{"compound": "Pt(111)-(2×2) with 0.25 ML of O in fcc sites", "system": "Pt atom (in C9H15Pt; bonded to 8 C) of the adsorbed product of the step Pt(MeCp)Me3 → C9H15Pt* + H* (Pt(MeCp)Me3 dissociates at a C-H bond of the ring's methyl), adsorption density 0.94 nm⁻²", "method": "r²SCAN ΔSCF on r²SCAN+rVV10 geometries", "remark": "not checked against measurements; the program warned about the relaxation's electronic state; the product may have lower forms; less sure for a transition metal in a compound", "core-level Pt 4f7/2 binding-energy shift (relative to Pt bonded to 8 C in gaseous Pt(MeCp)Me3, after adding the adsorbate-free surface's work function) [eV]": -0.05, "initial-state part of the Pt 4f7/2 shift (relative to Pt bonded to 8 C in gaseous Pt(MeCp)Me3, after adding the adsorbate-free surface's work function) [eV]": 2.16, "final-state (screening) part of the Pt 4f7/2 shift (relative to Pt bonded to 8 C in gaseous Pt(MeCp)Me3, after adding the adsorbate-free surface's work function) [eV]": -2.21}
{"compound": "perovskite BaTiO3 with 3 La for Ba and 3 Al for Ti in 8 formula units", "system": "one quasi-random cell, stress-free, space group Cm, pseudocubic axes a ≤ b ≤ c, single domain at 0 K and fixed strain", "method": "r²SCAN+rVV10 with PBEsol's Born charges and ε∞", "remark": "this method missed its lab check; the cell is polar, so this may be a frozen ferroelectric's response", "permittivity between fields of ±1 MV/cm (along c)": 122, "polarization induced by 1 MV/cm (along c, in the stiffer sense) [μC/cm²]": 10.05, "energy density stored at 1 MV/cm (along c, in the stiffer sense) [J/cm³]": 3.94, "polarization induced by 1 MV/cm (along c, in the softer sense) [μC/cm²]": 11.33, "energy density stored at 1 MV/cm (along c, in the softer sense) [J/cm³]": 4.33}
{"compound": "amorphous In-Ga-Zn oxide (In:Ga:Zn = 4:1:1)", "system": "Ga atom (neighbours O at 1.81, 1.85 and 1.87 Å; nearest metal Zn at 2.67 Å; 1.96 Å from the defect) with the most spin in its sphere at an O vacancy (charge +1; the missing O was bonded to 2 In, 1 Ga and 1 Zn; nearest metals Zn at 1.9 Å, Ga at 2.0 Å, In at 2.5 Å, In at 2.7 Å and Ga at 3.2 Å)", "method": "HSE06 on r²SCAN geometries", "remark": "not checked against measurements; a learned potential made the glass; the structure isn't a minimum in HSE06; this method's Ga and In couplings were 30 to 70% too small in two measured radicals; the isotropic part lacks core polarization; this form is never the stable one in HSE06", "isotropic ⁶⁹Ga hyperfine coupling [MHz]": 1209, "principal ⁶⁹Ga hyperfine value (smallest in size) [MHz]": 1137, "principal ⁶⁹Ga hyperfine value (middle in size) [MHz]": 1139, "principal ⁶⁹Ga hyperfine value (largest in size) [MHz]": 1352}
{"compound": "wurtzite AlN with Ca on 16.7% of the cation sites and Hf on 16.7% of the cation sites", "system": "(0001) film at +2% biaxial strain, one quasi-random Al32Ca8Hf8N48 cell, uniform polarization reversal through the layered hexagonal structure", "method": "HSE06 on r²SCAN+rVV10 geometries", "remark": "not checked against measurements", "switching barrier [meV per formula unit]": 204.2}
{"compound": "a-GaZnO (Ga:Zn = 1:1)", "system": "Ga atom (with a share of the trapped electrons; neighbours O at 1.87, 1.90 and 1.93 Å; nearest metal Ga at 2.71 Å; 1.58 Å from the defect) at an O vacancy (charge 0; the missing O was bonded to 2 Ga and 1 Zn; nearest metals Ga at 1.2 Å, Ga at 1.6 Å, Zn at 2.1 Å, Zn at 2.8 Å and Ga at 3.2 Å)", "method": "HSE06 ΔSCF on r²SCAN geometries", "remark": "not checked against measurements; a learned potential made the glass", "core-level Ga 2p binding-energy shift (relative to its element's mean in the defect-free film) [eV]": -0.22}
{"compound": "tetragonal InAlP2", "space_group": "P-4m2, No. 115", "system": "ruthenium in an interstitial position", "method": "r²SCAN", "distance from the Ru atom to its nearest neighbour, P (charge +2) [Å]": 2.54, "distance from the Ru atom to its nearest neighbour, Al (charge +1) [Å]": 2.52, "distance from the Ru atom to its nearest neighbour, Al (charge 0) [Å]": 2.47, "distance from the Ru atom to its nearest neighbour, P (charge -1) [Å]": 2.38, "distance from the Ru atom to its nearest neighbour, P (charge -2) [Å]": 2.48}
{"compound": "Si-rich a-SiN:H with 13 at.% H (Si52N56H16 model)", "system": "reaction Si-H + NH3 → Si-NH2 + H2 of one molecule with one Si-H bond, at one 1.48 Å Si–H bond selected for a low transition-state energy, attacked Si coordinated by 1 H and 3 N, leaving H by 1 Si", "method": "r²SCAN+rVV10", "remark": "the glass is a bond-switching model; other bonds change too", "zero-point correction to the energy of the molecule beside the bond before it reacts (relative to the free gas and the empty glass) [eV]": 0.14}
{"compound": "(101) surface of α-cristobalite SiO2 with a single-silanol density of 4.9 nm⁻²", "system": "etch step (*NH)2(*O)SiF + HF(g) + NH3(g) → (*NH)2SiF2 + *OH + NH3(g) (HF breaking the Si-O back bond, with NH3 as the proton's relay; NH in place of two of the site's O neighbours), 1.63 nm² surface cell", "method": "rev-vdW-DF2//r²SCAN+rVV10", "remark": "not checked against measurements; a proton is already shared or passed in the adsorbed state", "co-adsorption energy of both molecules before reaction (negative if bound) [eV]": -1.71}
{"compound": "In-Ga-Zn oxide (amorphous, 2:1:1 metal atomic ratio)", "system": "O atom (bonded to 1 In, 1 Ga and 1 Zn; to 2 In, 1 Ga and 1 Zn without the defect; 3.07 Å from the defect) at interstitial H (charge +1; as a hydroxyl; nearest metals Zn at 2.5 Å, In at 2.6 Å, Zn at 2.7 Å, Ga at 2.9 Å and Zn at 2.9 Å)", "method": "HSE06 on r²SCAN geometries", "remark": "such values missed their lab check; a learned potential made the glass; includes a lasting rearrangement of the glass", "quadrupole coupling C_Q of ¹⁷O [MHz]": 4.37}
{"compound": "α-Ga2O3:Ge (R-3c) with Ge_Ga on 3.12% of Ga sites, 1.3×10²¹ cm⁻³", "system": "periodic neutral impurities, r2SCAN lattice of the undoped host", "method": "r²SCAN", "remark": "not checked against measurements", "mean linear lattice strain if the cell were freed [%]": 0.223, "lattice strain along c if the cell were freed [%]": 0.198, "lattice strain perpendicular to c if the cell were freed [%]": 0.235, "linear lattice strain per dopant density [Å³]": 1.72, "calculated change in the band gap from the dopants' lattice strain alone [eV]": -0.075}
{"compound": "Sn–N bond-breaking reaction of Sn(OH)3-NHSn(OH)3 (a cluster representing an oxidized tin nitride surface) with F⁻ in water", "system": "3 additional explicit waters, etchant concentration 1 mol/L, via initial coordination of the entering group to the metal", "method": "ωB97M-V/SMD//B3LYP-D4", "remark": "this method missed its lab check; the change with temperature is unreliable; the metal has fewer neighbors than in many solids, so may react far more easily than its film; the metal may hold too few waters; ωB97M-V's barriers on metals are below measured ones; forms with a further bridge, which can be much lower, were left out", "log10 of the Eyring rate per bond in s⁻¹ (80 °C, 1 mol/L of etchant)": 3.1}
{"compound": "cubic Y2O3", "space_group": "Ia-3", "system": "Al on Y's site next to Zr on Y's site, charge 0, spin 1/2, on the Y site with 6 O at a mean 2.28 Å and the Y site with 6 O at a mean 2.28 Å, about C1 symmetry, nucleus: Zr with 6 O at 2.01 to 2.23 Å, part of the defect, 6.01 Å from the atom with the most spin", "method": "r²SCAN on HSE06 geometries", "net spin on the atom (in its Voronoi cell) [electrons]": 0.000}
{"compound": "vitreous SnO2", "system": "reaction Sn-O + H2O → Sn-OH + H-O of one molecule with one Sn-O bond, one representative bond, d(Sn–O) = 2.04 Å, forming ∠Sn–O–Sn = 109° and 133°, attacked Sn bound to 7 O, leaving O to 3 Sn", "method": "PBE0-D3(BJ) on r²SCAN+rVV10 geometries", "remark": "a learned potential made the glass", "calculated gap of the cell at Γ (before the molecule comes) [eV]": 2.87, "calculated gap of the cell at Γ (with the molecule beside it, before it reacts) [eV]": 2.86, "calculated gap of the cell at Γ (at the transition state) [eV]": 2.86, "calculated gap of the cell at Γ (in the product) [eV]": 2.74}
{"compound": "monoclinic (P21/c) ZrO2 where La occupies 6.25% of the cation sites and Cl occupies 3.12% of the anion sites", "system": "fully relaxed, single Zr30La2O62Cl2 SQS", "method": "GGA-PBEsol", "mean static permittivity (at fixed strain)": 22.0, "lowest principal static permittivity (at fixed strain)": 18.4, "middle principal static permittivity (at fixed strain)": 23.1, "highest principal static permittivity (at fixed strain)": 24.4}
{"compound": "gas-phase protolysis of the niobium complex Nb(N(CH3)2)5 by H2O2 to give Nb(N(CH3)2)4(OOH) + HN(CH3)2", "method": "transition-state theory with Eckart tunneling on PBE0-D3(BJ)//ωB97X-D3(BJ)", "remark": "the same calculation in ωB97M-V missed its lab check on rates; part of the path wasn't followed, so the barrier may be higher; overstated, as the saddle lies below the reactants", "log10 of the rate constant in cm³ molecule⁻¹ s⁻¹ (100 °C, high-pressure limit)": -11.8, "log10 of the rate constant in cm³ molecule⁻¹ s⁻¹ (200 °C, high-pressure limit)": -12.5, "log10 of the rate constant in cm³ molecule⁻¹ s⁻¹ (300 °C, high-pressure limit)": -12.9, "log10 of the rate constant in cm³ molecule⁻¹ s⁻¹ (400 °C, high-pressure limit)": -13.2}
{"compound": "Zr–O bond cleavage in the zirconium silicate cluster model ZrF3–OSi(OH)3 by HF with H3O⁺ in aqueous solution", "system": "explicit solvation by 3 extra waters, 1 molar etchant in preassociated form, bond from metal to entering group formed first", "method": "ωB97M-V/SMD//B3LYP-D4", "remark": "this method missed its lab check; includes the metal's uptake of water; the metal may hold too few waters; forms with a further bridge, which can be much lower, were left out", "electronic energy of the third intermediate relative to the separated reactants (with the bond whole and a new group other than water on the metal) [kJ/mol]": -147.9, "electronic energy of the fourth transition state relative to the separated reactants (Zr-O breaks) [kJ/mol]": -132.7, "electronic energy of the product complex relative to the separated reactants [kJ/mol]": -144.5}
{"compound": "zinc-blende CdTe", "space_group": "F-43m", "system": "Mo on Cd's site, net spin 2 μB at charge +2 and 3 μB at charge +1", "method": "DD-r²SCAN", "remark": "such values missed their lab check", "vertical emission energy if radiative (electron capture at charge +2) [eV]": 0.91, "vertical photoionization energy (electron release from charge +1) [eV]": 1.64, "vertical emission energy if radiative (hole capture at charge +1) [eV]": 0.16, "vertical photoionization energy (hole release from charge +2) [eV]": 0.89}
{"compound": "WOCl4 + GeH3 → WOCl3 + GeH3Cl (abstraction, gas phase)", "method": "r²SCAN-D4//ωB97X-D3(BJ)", "remark": "the same calculation in ωB97M-V missed its lab check on transition metals' reaction enthalpies; strong spin-orbit coupling is left out", "reaction enthalpy at 298 K [kJ/mol]": -94.6}
{"compound": "gaseous MoO2Cl2(NMe3)", "system": "name: dichlorodioxo(trimethylamine)molybdenum", "method": "binary-encounter-Bethe (BEB) theory on G0W0 levels//ωB97X-D3(BJ)", "remark": "not checked against measurements", "total electron-impact ionization cross section at 100 eV [Å²]": 24.9, "total electron-impact ionization cross section at 200 eV [Å²]": 20.1, "total electron-impact ionization cross section at 500 eV [Å²]": 11.9, "total electron-impact ionization cross section at 1000 eV [Å²]": 7.26}
{"compound": "HCl(ads) → Cl(ads) + H(ads) on NiSi2(111) (Si termination) with 9.5 Cl nm⁻² preadsorbed", "system": "surface cell area 1.15 nm²", "method": "optB88-vdW//rev-vdW-DF2", "remark": "the same calculation in rev-vdW-DF2 missed its lab check on clean surfaces' barriers; the surface itself rearranges; the layer rearranges into a higher form than its reference, and a lower one may exist", "activation barrier from the adsorbed reactant [eV]": 1.29, "reverse activation barrier from the separately adsorbed products [eV]": 1.48, "energy of the transition state relative to the gas-phase reactant [eV]": 1.06, "energy of the transition state less that on the clean surface, both relative to the gas [eV]": 1.03}
{"compound": "NH2- and NH-containing a-Si3N4 in a rearranged atomic configuration", "system": "one impact of a neutral 5 eV O atom, normal incidence, impact line 1.12 Å from a N atom 4.2 Å below the top and 0.41 Å from a Si atom 5.2 Å below the top, slab at 0 K, at peak force on the projectile", "method": "r²SCAN molecular dynamics", "remark": "one trajectory, not a mean; a learned potential made the glass", "force on the projectile [eV/Å]": 14.4, "distance from the projectile to the nearest N atom [Å]": 1.40, "depth of the projectile (below the host's highest atom, negative above it) [Å]": 3.92}
{"compound": "a-InGaO (In:Ga = 1:2)", "system": "O atom (bonded to 2 In and 1 Ga; 2.99 Å from the defect) at interstitial H (charge +1; as a hydroxyl; nearest metals Ga at 2.5 Å, Ga at 2.6 Å, Ga at 2.8 Å, Ga at 2.9 Å and In at 3.1 Å)", "method": "r²SCAN", "remark": "such values missed their lab check; a learned potential made the glass; includes a lasting rearrangement of the glass", "quadrupole coupling C_Q of ¹⁷O [MHz]": 5.35, "field-gradient asymmetry η": 0.44}
{"compound": "4H-SiC", "space_group": "P63mc", "system": "Ti on Si's site next to interstitial N, 4H polytype, charge +2, spin 1/2, on the quasi-cubic site of Si, about Cs symmetry, nucleus: C with 4 Si at 1.83 to 1.89 Å, 2.69 Å from the atom with the most spin, mean of 2 alike", "method": "r²SCAN on HSE06 geometries", "remark": "in a test radical the isotropic part was over 25% off the all-electron value", "isotropic ¹³C hyperfine coupling a [MHz]": 11.7, "axial ¹³C hyperfine coupling b (A∥ = a + 2b) [MHz]": 2.46}
{"compound": "tetragonal Ti2CN", "space_group": "I4_1/amd, No. 141", "system": "one Cl atom captured by the C monovacancy, Cl with 6 Ti, 5 N and 7 C nearest neighbours, one N moved onto an C site (N_C antisite)", "method": "r²SCAN+rVV10 on rescaled r²SCAN geometries", "remark": "not checked against measurements; the lowest interstitial has a host atom off its site, which may take a high barrier to reach; in the undisturbed crystal it would dissolve less, bind to vacancies much more strongly and perhaps move faster; the small cell strains the interstitial, raising its energy; the lone vacancy reconstructs, with one N atom moved from its own site to a site of C", "binding energy of interstitial Cl to the vacancy (positive if they attract, without zero-point energy) [eV]": 6.23, "binding energy of interstitial Cl to the vacancy (positive if they attract, with zero-point energy from r2SCAN) [eV]": 6.23}
{"compound": "otherwise H-covered Si(110)", "system": "band of the umbrella of SiH3 bonded to Ge (mixed with the umbrella of SiH3 bonded to Si; one mode per cell) at the reacting site after the step Si2H6(g) → SiH3* + SiH3* (at two bonded surface atoms (bare Si and bare Ge)), 1.3 nm² cell", "method": "rev-vdW-DF2", "remark": "not checked against measurements; the product may have lower forms", "infrared intensity (per cell, field normal to the surface) [km/mol]": 5.5}
{"compound": "BN", "space_group": "F-43m", "system": "cleavage on the (111) plane, cut between atomic planes 1.56 Å apart, with B outermost on one side and N on the other", "method": "PBEsol on rescaled r²SCAN geometries", "remark": "not checked against measurements; may depend on the slab's thickness; the slab has begun to turn into another phase", "relaxed work of separation (both faces together, in the 1×1 cell) [J/m²]": 12.28}
{"compound": "tetragonal STO", "space_group": "I4/mcm, No. 140", "system": "chromium atom occupying a titanium lattice site, charge 0, spin 1, about C1 symmetry, nucleus: O with 1 Ti at 1.90 Å, 1 Cr at 1.99 Å and 3 Sr at 2.68 to 2.77 Å, 1.99 Å from the atom with the most spin", "method": "HSE", "remark": "some of the distortion may be the host's own", "principal ¹⁷O hyperfine value (smallest in size) [MHz]": -1.64, "principal ¹⁷O hyperfine value (middle in size) [MHz]": 3.22, "principal ¹⁷O hyperfine value (largest in size) [MHz]": 4.20, "core-polarization part of the isotropic ¹⁷O hyperfine coupling [MHz]": -0.54}
{"compound": "Ti5Si3", "space_group": "P63/mcm", "system": "Fe migration by the vacancy mechanism, on Ti's site, paired with a vacancy of Ti", "method": "RPBE on r²SCAN geometries", "remark": "not checked against measurements; a lower path may be missing; activation energies built on it missed their lab check", "migration barrier (along [001]) [eV]": 2.51, "upper bound on the migration barrier (in all three dimensions) [eV]": 2.67, "top of the highest hop in which the guest moves (above the lowest guest-vacancy pair) [eV]": 2.35}
{"compound": "CH3 on CO/Ru(0001) at a precoverage of 5.9 CO/nm²", "system": "surface cell area 1.02 nm²", "method": "r²SCAN+rVV10//rev-vdW-DF2", "remark": "the same calculation in rev-vdW-DF2 missed its lab check on clean surfaces", "adsorption energy (negative if bound) [eV]": -2.46, "change in adsorption energy from the clean surface (positive if weaker) [eV]": 0.01}
{"compound": "P21/c HfO2 with 6.25% of the cations replaced by Sc and 6.25% by P", "system": "fully relaxed, single Hf28Sc2P2O64 SQS", "method": "GGA-PBEsol", "remark": "not checked against measurements", "shortest edge of the pseudocubic cell [Å]": 5.132, "middle edge of the pseudocubic cell [Å]": 5.139, "longest edge of the pseudocubic cell [Å]": 5.325}
{"compound": "one B atom on suspended 1H-MoS2 monolayer with a closest-spaced top–bottom pair of S vacancies", "system": "where the atom lands", "method": "rev-vdW-DF2 on r²SCAN+rVV10 geometries", "net spin moment [μB]": 1}
{"compound": "H penetration into C49-TiSi2 through its Si-terminated (021) surface", "system": "axes a < c < b, the most weakly bound atom of an adsorbed layer of 9.8 H atoms/nm² (8 per cell), with the others left on the surface, from its most stable site on the surface to that up to 2.37 Å deep", "method": "BEEF-vdW on rescaled rev-vdW-DF2 geometries", "remark": "not checked against measurements; the real surface would probably be partly covered by its own adatoms", "overall barrier (without zero-point energy) [eV]": 1.18}